compound	space group	functional	result
Sn2Se3	P-3m1	r²SCAN	plasma frequency ωp 2.6 eV; vF,rms 0.47 ×10⁶ m/s; D(EF) including both spins 0.31 per eV per atom; λep 0.74; transport e-ph coupling strength (λtr) 0.73; phonon energy at which the cumulative transport electron-phonon coupling reaches half its total 8.5 meV
Ca5Ga2As6	Pbam	r²SCAN	Froehlich coupling parameter of the electron polaron 0.514; polaron binding energy E_pol (electron) 14 meV; polaron effective mass m*p (electron) 0.33 m_0; hole Fröhlich coupling constant 0.762; polaronic binding energy of a hole 21 meV; polaron effective mass mp* (holes) 0.57 m_0